Calculated properties

At the HSE06-D3(BJ)//r2SCAN+rVV10 level, the reaction O-H* + Ru(EtCp)2 → O-Ru(EtCp)* + EtCpH (Ru(EtCp)2 = bis(ethylcyclopentadienyl)ruthenium) at a full inhibitor layer of (diethylamino)trimethylsilane (bound by SiMe3(NEt2) + H* → SiC3H9* + C4H11N; 2.8 per nm²), less one molecule per cell, on a-SiO2 with a surface OH coverage of 4.1 per nm² (1.45 nm² supercell) (remark: not checked against measurements; one patch of a glass that a learned potential made; the slab has a lower form) shows a ΔE‡ relative to the separated reactants of 1.75 eV, a surface reaction barrier starting from the adsorbed state of 2.67 eV, a reaction energy from the separated reactants to the adsorbed products of 1.01 eV and a reaction energy to the fully separated products, referenced to the separated reactants of 2.01 eV. According to r2SCAN+rVV10, the reaction Ru(tmm)(CO)3 → Ru(tmm)(CO)2* + CO (Ru(tmm)(CO)3 = tricarbonyl(trimethylenemethane)ruthenium) at a full inhibitor layer of benzenethiol (bound by PhSH + NH2* → C6H5S* + NH3; 3.4 per nm²) on a-Si3N4 slab terminated by NH2 (4.3 nm⁻²) and NH (4.3 nm⁻²) (1.16 nm² supercell) (remark: not checked against measurements; a higher saddle may lie on the way; from a constrained structure, not a true saddle; its edge-sharing tetrahedra may be unusually reactive; one patch of a glass that a learned potential made; the slab has a lower form) has a ΔE‡ relative to the separated reactants of 2.59 eV, a surface reaction barrier starting from the adsorbed state of 3.09 eV and a transition-state destabilization by the inhibitor (positive if raised), inhibited minus uninhibited surface at their respective best sites of 1.67 eV. At the optB88-vdW//r2SCAN+rVV10 level, the reaction Zr(NMe2)4 → C8H23N4Zr* + H* (by C-H scission; Zr(NMe2)4 = tetrakis(dimethylamido)zirconium) at a full inhibitor layer of aniline (bound by aniline → C6H6N* + ½ H2; 2.0 per nm²) on clean W(110) (1.48 nm² supercell) (remark: not checked against measurements) shows a ΔE‡ relative to the separated reactants of -0.49 eV, a transition-state destabilization by the inhibitor (positive if raised), inhibited minus uninhibited surface at their respective best sites of 2.60 eV and a reaction energy from the separated reactants to the adsorbed products of -1.33 eV. At the optB88-vdW//r2SCAN+rVV10 level, the reaction Ru(C6H6)(chd) → C12H13Ru* + H* (by C-H scission; Ru(C6H6)(chd) = (benzene)(1,3-cyclohexadiene)ruthenium) at a full inhibitor layer of (dimethylamino)trimethylsilane (bound by SiMe3(NMe2) → SiC5H14N* + ½ H2; 1.9 per nm²), less one molecule per cell, on clean Ru(0001) (1.57 nm² supercell) (remark: not checked against measurements; a higher saddle may lie on the way) shows a ΔE‡ relative to the separated reactants of -1.65 eV, a surface reaction barrier starting from the adsorbed state of 0.10 eV and a transition-state destabilization by the inhibitor (positive if raised), inhibited minus uninhibited surface at their respective best sites of 0.81 eV. According to optB88-vdW//r2SCAN+rVV10, the reaction O-[C10H23Si]* + MoCl5 → O-MoCl4* + [C10H23Si]Cl at a full inhibitor layer of (dimethylamino)dimethyl(octyl)silane (bound by SiMe2(nOct)(NMe2) + H* → SiC10H23* + C2H7N; 2.7 per nm²), less one molecule per cell, on a-Al2O3 with a surface OH coverage of 7.2 per nm² (1.11 nm² supercell) (remark: not checked against measurements; an unconfirmed saddle; energies may be too low, as the slab itself rearranged; one patch of a glass that a learned potential made; the slab has a lower form) has a ΔE‡ relative to the separated reactants of 0.03 eV and a surface reaction barrier starting from the adsorbed state of 1.03 eV. According to rev-vdW-DF2//r2SCAN+rVV10, the reaction [C2H5O]* + HfI4 → I* + [C2H5O]HfI3 at a full inhibitor layer of ethanol (bound by EtOH + OH* → C2H5O* + H2O; 5.9 per nm²) on a-HfO2 with a surface OH coverage of 6.7 per nm² (1.19 nm² supercell) (remark: not checked against measurements; from a constrained structure, not a true saddle; one patch of a glass that a learned potential made; the products lie above the transition state) has a ΔE‡ relative to the separated reactants of 0.09 eV.